Computed values

According to GGA-PBE, a sheet of LaLu3Te12 (remark: doubtful: the cell and its end members may not have kept one structure) has a ΔE_mix vs. isostructural 2D LaTe3 and 2D LuTe3 of 7.825 meV/atom.
At the SevenNet-0 (machine-learned potential) level, a sheet of La3LuTe12 (remark: doubtful: the cell and its end members may not have kept one structure) shows a ΔE_mix vs. isostructural 2D LaTe3 and 2D LuTe3 of 3.662 meV/atom.